Simulation summary

| Crystal | Symmetry | Functional | Magnetic moment per atom [μB per atom] |
|---|---|---|---|
| BiAgP$_{2}$S$_{6}$ | P$\bar{1}$ | r²SCAN+rVV10 | 0.0 |
| cryolite-type InNa$_{3}$F$_{6}$ | - | r²SCAN+rVV10 | 0.0 |
| GeS | R3m | r²SCAN+rVV10 | 0.0 |
| Cd$_{2}$Ba | Imma | r²SCAN+rVV10 | 0.0 |
| MgCs$_{3}$F$_{5}$ | P4/mmm | DFT (r2SCAN) | 0.0 |
| Si$_{3}$As$_{4}$ | I$\bar{4}$2m | DFT (r2SCAN) | 0.0 |
| Hf$_{2}$Ca$_{3}$O$_{7}$ | Ccce | DFT (r2SCAN) | 0.0 |
| ThP$_{2}$N$_{4}$ | C2 | DFT (r2SCAN) | 0.0 |
| CdAg$_{2}$GeS$_{4}$ | I$\bar{4}$ | DFT (r2SCAN) | 0.0 |
| LuY$_{3}$In$_{4}$As$_{8}$O$_{32}$ | I$\bar{4}$2m | B3LYP | 0.0 |
| Fe$_{2}$Ti$_{3}$Si$_{3}$ | P6$_{3}$/mcm | DFT (r2SCAN) | 0.0 |
| Au$_{5}$Ba | P6/mmm | DFT (r2SCAN) | 0.0 |